Computed values

Compound & Symmetry & System & Method & Remark & Result \\
\hline
CaLa & #123 & 3/3 superlattice & DFT (PBEsol) & - & average DOS within approximately ±0.4 eV of the Fermi level 1.388 states/eV per atom; Drude plasma energy ħω_p averaged over directions 3.483 eV; intraband plasma frequency ω$_{p}$ (E ∥ ab) 3.716 eV; bare c-axis plasma frequency ω$_{p}$,c 2.962 eV; ⟨ρλ⟩ (orientational average) 14.62 10⁻¹⁶ Ω m²; ρλ perpendicular to the c-axis 13.59 10⁻¹⁶ Ω m² \\
ScBN$_{2}$ & #156 & - & DFT (PBEsol) & doubtful & electron effective mass 0.94 m₀ \\
FeNiB$_{2}$ & #11 & 2/2 superlattice & r2SCAN meta-GGA & doubtful: the average over energy may be far from the value at the Fermi level itself, and can even change the other way & average DOS within approximately ±0.4 eV of the Fermi level 0.426 states/eV per atom \\
WS2 & - & sheet, two layers, parallel, S over S & DFT-LDA & - & interlayer binding energy of the bilayer 0.075 J m⁻² \\
SbBiSeTe$_{2}$ & - & sheet, bilayer, parallel stacking, Te over Te & PBE+D3 & - & IP 5.13 eV \\
Cd$_{2}$PCl & - & sheet & PBE+D3 & - & theoretical band gap E$_{g}$ 0.00 eV \\
AgCu$_{3}$Ni$_{2}$Al$_{2}$ & #25 & - & DFT (PBEsol) & - & average DOS within approximately ±0.4 eV of the Fermi level 0.462 states/eV per atom \\
BaSrPt$_{2}$As$_{2}$ & #164 & 1/1 superlattice & PET-OMAD-S (machine-learned potential) & - & incompressibility 72 GPa \\
Rb2Au6P2IBr & P3m1 & 1 + 1 superlattice & DFT (PBEsol) & - & enthalpy of formation -0.28 eV/atom \\
Sn$_{2}$GeSiO$_{8}$ & #82 & - & AM05 & - & electron effective mass 0.20 m₀ \\
Cd2Zn2Se2TeS & P3m1 & 1 + 1 superlattice & Stillinger-Weber (force field) & - & average volume per atom 25.8 Å^3/atom \\
AgAlTe$_{2}$ & #156 & - & DFT (PBEsol) & - & average DOS within approximately ±0.4 eV of the Fermi level 0.227 states/eV per atom \\
HfSeTe & - & sheet, two monolayers stacked with a 180° twist, tellurium above hafnium & DFT-LDA & - & theoretical band gap E$_{g}$ 0.00 eV \\
Ti2TaAlC2 & P63/mmc & - & r2SCAN meta-GGA & - & average DOS within approximately ±0.4 eV of the Fermi level 0.330 states/eV per atom \\
ordered Sn$_{0.125}$Ge$_{0.125}$Si$_{0.75}$ & #156 & 2/2 superlattice & GFN1-xTB (tight binding) & - & average volume per atom 23.3 Å^3/atom \\
MgCdHg$_{2}$Te$_{4}$ & #7 & 2/2 superlattice & DFT (PBEsol) & - & mean separation ⟨d⟩ between cadmium and its 4 closest neighbors 2.818 Å; mean separation ⟨d⟩ between magnesium and its 4 closest neighbors 2.792 Å \\
GaAlNAs & #156 & - & SCAN & doubtful: it includes the strain energy of another functional's geometry & enthalpy of formation -0.32 eV/atom \\
Ba3SrBiSb & Pmmm & 2 + 2 superlattice & optB88-vdW & - & average volume per atom 44.1 Å^3/atom \\
ordered TiTa₀.₅Nb₀.₅CuRu & Pmmm, orthorhombic & 1 + 1 superlattice & DFT (PBEsol) & - & average volume per atom 14.6 Å^3/atom \\
CaCoO2 & P4/mmm & - & DFT (PBE) & - & enthalpy of formation -1.87 eV/atom \\
MgCdSeS & #7 & 2/2 superlattice & revPBE & - & electron effective mass 0.18 m₀ \\
PbBi$_{2}$Te$_{4}$ & - & sheet, parallel bilayer, Te-on-Bi stacking & HSE06 hybrid DFT & - & theoretical lowest direct bandgap 1.143 eV \\
BaSrZrSnO6 & Pmmm & 1 + 1 superlattice & MACE-MPA-0+D3(BJ) (machine-learned potential) & - & maximum phonon frequency at Γ (simulation cell) 741.5 cm-1 \\
CsSnBrCl2 & P4/mmm & - & DFT (PBEsol) & - & density 3.795 g cm⁻³; average nearest-neighbor distance 3.012 Å; a 5.509 Å; c 5.802 Å; mean separation ⟨d⟩ between chlorine and its 2 closest neighbors 2.755 Å \\